When SrMg2N2 (P-3m1) (+2% biaxial strain in the (0001) plane) is calculated with r2SCAN (remark: without LO-TO splitting), the highest optical phonon frequency at Γ is 502 cm-1.
When intermetallic Sc2Pd2CuAu (Amm2) is calculated with PET-MAD-S 1.6 (machine-learned potential) (remark: without LO-TO splitting), the highest optical phonon frequency at Γ is 249 cm-1.
When YAgSe2 (yttrium silver selenide) (C2/m) (+1% biaxial strain in the (010) plane) is calculated with PBEsol (remark: without LO-TO splitting), the highest optical phonon frequency at Γ is 198 cm-1.
When CdZn6Te7 (cadmium zinc telluride) (R3m) is calculated with PET-OMAD-S (machine-learned potential) (remark: without LO-TO splitting), the highest optical phonon frequency at Γ is 200 cm-1.
When brookite O2Ti (Pbca) (+4.5% shear strain between [100] and [001]) is calculated with CHGNet 0.3.0 (machine-learned potential) (remark: without LO-TO splitting), the highest optical phonon frequency at Γ is 798 cm-1. Experimentally, unstrained O2Ti (rutile, P42/mnm) has a highest zone-centre phonon of 826 cm⁻¹ (single crystal, B2g mode).
We ran HSE06 on intermetallic TiTaMnNi (F-43m) (remark: doubtful: a missing or small moment may come from starting with too little spin, or none; without LO-TO splitting) and found that its highest optical phonon frequency at Γ is 267 cm-1.
We ran BEEF-vdW on KLaS2 (potassium lanthanum sulfide) (P63/mmc) (remark: without LO-TO splitting) and found that its highest optical phonon frequency at Γ is 265 cm-1.
We ran PBEsol on Cs2ZnO2 (cesium zinc oxide) (I4/mmm) (remark: without LO-TO splitting) and found that its highest optical phonon frequency at Γ is 753 cm-1.
When AuCu4In (F-43m) is calculated with HSEsol (remark: without LO-TO splitting), the highest optical phonon frequency at Γ is 313 cm-1.
We ran PBEsol on RbCsIn2Se4 (rubidium cesium indium selenide) (P-6m2) (remark: without LO-TO splitting) and found that its highest optical phonon frequency at Γ is 203 cm-1.
We ran vdW-DF3-opt1 on F2IK (P63/mmc) (remark: without LO-TO splitting) and found that its highest optical phonon frequency at Γ is 467 cm-1.
We ran BEEF-vdW on CY2 electride (+0.8% biaxial strain in the (0001) plane) (remark: without LO-TO splitting) and found that its highest optical phonon frequency at Γ is 370 cm-1.
We ran r2SCAN on intermetallic Ti6HfAl (P-6m2) (+1% biaxial strain in the (0001) plane, other dimensions held) (remark: without LO-TO splitting) and found that its highest optical phonon frequency at Γ is 272 cm-1.
We ran MACE-MPA-0 (machine-learned potential) on D019 GeMn3 (-2.25% uniaxial strain along [0001]) (remark: without LO-TO splitting) and found that its highest optical phonon frequency at Γ is 228 cm-1.
We ran PBEsol on Cd2S3SeZn2 (Cmm2) (+2.4% uniaxial strain along [010]) (remark: without LO-TO splitting) and found that its highest optical phonon frequency at Γ is 290 cm-1.
We ran PBEsol on CHf3N3Ti (Immm) (remark: without LO-TO splitting) and found that its highest optical phonon frequency at Γ is 641 cm-1.
We ran r2SCAN on HfTiPd (P4/nmm) (on the lattice of HfTiCu) (remark: without LO-TO splitting) and found that its highest optical phonon frequency at Γ is 313 cm-1.
When intermetallic V2MoRe (F-43m) (on the lattice of V2MoCr) is calculated with PBEsol (remark: without LO-TO splitting), the highest optical phonon frequency at Γ is 335 cm-1.
When MgAuSb (magnesium gold antimonide) (F-43m) is calculated with PET-OMat-S (machine-learned potential) (remark: without LO-TO splitting), the highest optical phonon frequency at Γ is 174 cm-1.
We ran MACE-MPA-0 (machine-learned potential) on Cs2RbI3 (P-3m1) (remark: without LO-TO splitting) and found that its highest optical phonon frequency at Γ is 78 cm-1.
We ran r2SCAN on intermetallic LaTi2Ga2 (I4/mmm) (on the lattice of LaSc2Ga2) (remark: without LO-TO splitting) and found that its highest optical phonon frequency at Γ is 195 cm-1.
When SnGe4SSe4 (R3m) is calculated with PET-OMat-S (machine-learned potential) (remark: without LO-TO splitting), the highest optical phonon frequency at Γ is 248 cm-1.
We ran PBEsol on intermetallic BaCaZnCd (F-43m) (remark: without LO-TO splitting) and found that its highest optical phonon frequency at Γ is 136 cm-1.
When CdMgP4Si2 (I-4) (+2.4% biaxial strain in the (001) plane) is calculated with HSE06 (remark: without LO-TO splitting), the highest optical phonon frequency at Γ is 487 cm-1.